First-principles data

transition-state theory on RPBE//r2SCAN+rVV10 run on Si(110) surface with all other surface sites capped by H, reaction GeH3Cl(g) → GeH3* + Cl* (dissociative adsorption) at two bonded surface atoms (bare Si and bare Si), 1.25 nm² slab cell (remark: r2SCAN+rVV10 missed its lab check on barriers) finished: log10 r (r in s⁻¹ per free site), from the gas phase at 1 Torr and 400 °C = -0.7, log10 r (r in s⁻¹ per free site), from the gas phase at 1 Torr and 600 °C = -0.1, log10 r (r in s⁻¹ per free site), from the gas phase at 1 Torr and 800 °C = 0.3, log10 r (r in s⁻¹ per free site), from the gas phase at 1 Torr and 1000 °C = 0.6
transition-state theory on HSE06-D3(BJ)//r2SCAN+rVV10 run on amorphous SiO2 surface bearing 4.1 OH per square nanometer, etch step (*O)SiF3 + SF4(g) → *OSF3 + SiF4(g) (SF4 breaking the last Si-O back bond; once the site has reacted with 2 HF), scission of the 1.60 Å bond at the Si with starting bonds Si-F 1.56, 1.57, 1.57 Å and Si-O 1.60 Å, in-plane cell area 1.45 nm² (remark: r2SCAN+rVV10 missed its lab check on barriers; one patch of a glass that a learned potential made; one site of one small amorphous model; the products lie above the transition state; the surface is metastable, as it has a lower form) finished: log₁₀ of the barrier-crossing rate (s⁻¹ per free site) from the gas phase at 25 °C and 1 Torr = -4.9, log₁₀ of the barrier-crossing rate (s⁻¹ per free site) from the gas phase at 250 °C and 1 Torr = -2.7, log₁₀ of the barrier-crossing rate (s⁻¹ per free site) from the gas phase at 600 °C and 1 Torr = -1.4, log10 of the rate constant in s⁻¹ for reaction from the adsorbed state at 25 °C = -0.1, log10 of the rate constant in s⁻¹ for reaction from the adsorbed state at 250 °C = 4.7, log10 of the rate constant in s⁻¹ for reaction from the adsorbed state at 600 °C = 7.2
transition-state theory on ωB97M-V//r2SCAN+rVV10 run on Si0.5Ge0.5(100)-(2×1) with its dimer atoms each bearing one H, etch step (*Ge)2Ge(OH)2 + H2O(g) → (*Ge)Ge(OH)3 + *GeH (H2O breaking the Ge-Ge back bond; once the site has reacted with 1 H2O), lateral cell area of 1.22 nm² (remark: r2SCAN+rVV10 missed its lab check on barriers; one random arrangement of the alloy) finished: log10 r (r in s⁻¹ per free site) from the gas phase at 1 Torr, 25 °C = -17.2, log10 r (r in s⁻¹ per free site) from the gas phase at 1 Torr, 250 °C = -8.7, log10 r (r in s⁻¹ per free site) from the gas phase at 1 Torr, 600 °C = -4.1, log10 of the rate constant (s⁻¹) from the adsorbed state at 25 °C = -13.3, log10 of the rate constant (s⁻¹) from the adsorbed state at 250 °C = -2.1, log10 of the rate constant (s⁻¹) from the adsorbed state at 600 °C = 4.0
transition-state theory on r2SCAN+rVV10 run on germanium (100) surface in the 2×1 reconstruction with one hydrogen atom at each end of every dimer, etch step (*Ge)2(*GeH)GeH + H2O(g) → (*Ge)2(*GeH)Ge(OH) + H2(g) (H2O replacing H), periodic slab with a lateral area of 1.28 nm² (remark: this method missed its lab check on barriers) finished: log₁₀ of the barrier-crossing rate (s⁻¹ per free site) from the gas phase at 25 °C and 1 Torr = -22.8, log₁₀ of the barrier-crossing rate (s⁻¹ per free site) from the gas phase at 250 °C and 1 Torr = -11.8, log₁₀ of the barrier-crossing rate (s⁻¹ per free site) from the gas phase at 600 °C and 1 Torr = -5.7, log10 of the rate constant in s⁻¹ for reaction from the adsorbed state at 25 °C = -17.9, log10 of the rate constant in s⁻¹ for reaction from the adsorbed state at 250 °C = -5.4
transition-state theory on rev-vdW-DF2//r2SCAN+rVV10 run on amorphous Si3N4 functionalized with NH2 (4.3/nm²) and NH (4.3/nm²), etch step (*N)2(*NH)Si(NH2) + H2O(g) → (*N)(*NH)Si(NH2)(OH) + *NH (H2O breaking the Si-N back bond (to *N)), Si site with initial Si-N bond lengths of 1.71, 1.71, 1.81 and 1.85 Å, cleavage of the 1.85 Å bond, 1.16 nm² surface cell (remark: r2SCAN+rVV10 missed its lab check on barriers; a higher saddle may lie on the way; its edge-sharing tetrahedra may be unusually reactive; one patch of a glass that a learned potential made; one site of one small amorphous model; the surface is metastable, as it has a lower form) finished: log₁₀ of the barrier-crossing rate (s⁻¹ per free site) from the gas phase at 25 °C and 1 Torr = -12.8, log₁₀ of the barrier-crossing rate (s⁻¹ per free site) from the gas phase at 250 °C and 1 Torr = -6.8, log₁₀ of the barrier-crossing rate (s⁻¹ per free site) from the gas phase at 600 °C and 1 Torr = -3.5, log10 of the rate constant in s⁻¹ for reaction from the adsorbed state at 25 °C = -12.1, log10 of the rate constant in s⁻¹ for reaction from the adsorbed state at 250 °C = -1.9, log10 of the rate constant in s⁻¹ for reaction from the adsorbed state at 600 °C = 3.5